r²SCAN+D3(BJ) predicts that Sc6IrO12 [R-3] has a heat of formation of -3.24 eV atom⁻¹.